Calculated properties

r2SCAN+rVV10 predicts that F-43m SiGe(110) on I41/a SrAu2O4(110) has a work of separation of 2.92 J/m², a shortest distance across of 1.59 Å and an interface dipole of 0.467 eV.
r2SCAN+rVV10 with HSE06 band edges predicts that Ag (111) [Fm-3m] on a NiSi3P4 (102) [I-42m] substrate (remark: this method failed a lab check: a barrier's change between two metals on one substrate) has an electron barrier of 0.536 eV and a hole barrier of 0.377 eV.
a learned potential, on a structure that it relaxed and DFT didn't predicts that D011 NiAl3 (partner: Mg(0001)) has a work of adhesion to Mg(0001) by a learned potential, on a structure that it relaxed and DFT didn't of 1.53 J/m², a wetting ratio with Mg(0001) by a learned potential, on a structure that it relaxed and DFT didn't of 1.19 and an energy of the interface with Mg(0001) by a learned potential, on a structure that it relaxed and DFT didn't of 0.68 J/m².
r2SCAN+rVV10 predicts that a MgBr2 (0001) [P-3m1]/InSb (110) [F-43m] junction has a work of separation of 0.137 J/m², a shortest distance across of 3.66 Å and an interface dipole of -0.114 eV.